Computed values

surface reaction NH3* + O* ⟶ NH2* + OH* on the Ru(10-15) slab
functional: optB88-vdW//rev-vdW-DF2
remark: not checked against measurements
reaction energy (each species adsorbed separately): -0.18 eV

gaseous TaF4(OH), name: tetrafluoro(hydroxo)tantalum
functional: ωB97M-V//ωB97X-D3(BJ)
Ta 5d share of the extra electron's orbital in the relaxed anion: 64 %
Ta 6s share of the extra electron's orbital in the relaxed anion: 13 %
F 2p share of the extra electron's orbital in the relaxed anion: 9 %
share of the extra electron's orbital in the relaxed anion that lies outside the free atoms' occupied shells: 7 %
root-mean-square radius of the extra electron's orbital in the relaxed anion: 1.6 Å

first transition state in the aqueous cleavage of the Si-O bond of SiF3-OH by acid hydrolysis with H3O⁺, 3 further explicit waters, etchant at 1 mol/L, associative path; at this point: Si-O forms
functional: ωB97M-V/SMD//B3LYP-D4
Si-O Wiberg bond order (bond to the leaving group): 0.79
intrinsic atomic orbital charge on the central Si: 2.07 e
intrinsic atomic orbital charge on the leaving O: -0.90 e
Si-O Wiberg bond order (forming bond): 0.24

F-adsorbed Mo(110) (θ = 4.8 F/nm², initially adsorbate-free surface), removal of one surface atom as Mo(g), 0.84 nm² cell
functional: r2SCAN+rVV10
remark: not checked against measurements; an upper bound
removal energy (at the easiest site found, with any ligands taken from the surface): 6.16 eV